{"compound": "Mg2SiO4", "space_group": "P-3m1", "system": "+2.4% uniaxial strain along [1-100], other dimensions held", "method": "r²SCAN", "mean nearest-neighbour distance [Å]": 1.774, "minimum distance from O to its nearest neighbors [Å]": 1.618, "longest O–neighbour distance in the first coordination sphere [Å]": 1.657}
{"compound": "BaMgTiSe4", "space_group": "P4/nbm", "method": "r²SCAN", "lowest q = 0 optical phonon frequency ν_opt (minus sign if imaginary) [cm^-1]": 32.10, "average high-frequency dielectric constant": 4.702, "long-wavelength index of refraction (isotropic average)": 2.168, "refractive index difference ne − no": -0.028}
{"compound": "Sr2Mg2Zn3AgSi4", "space_group": "Cm", "method": "PET-MAD-S 1.6 (machine-learned potential)", "V/N [Å³/atom]": 20.4}
{"compound": "Ge2Sn5Si", "space_group": "Cmm2", "system": "+3% equibiaxial strain in (001), other strain components zero", "method": "MS2", "average DOS within approximately ±0.2 eV of the Fermi level [states/eV per atom]": 0.102}